monoclinic HfO$_2$ in P2$_1$/c, monoclinic, F in an interstitial position next to a Ba-on-Hf substitution, charge 0, spin 1/2, about C1 symmetry, nucleus: Ba with 1 F at 2.40 Å and 7 O at 2.41 to 2.70 Å, part of the defect, 2.43 Å from the atom with the most spin | r2SCAN on HSE06 geometries (remark: a lower, rearranged state exists; the isotropic part lacks core polarization) | isotropic ¹³⁷Ba hyperfine coupling a 91.8 MHz | anisotropic ¹³⁷Ba hyperfine parameter b (A∥ = a + 2b) 59.1 MHz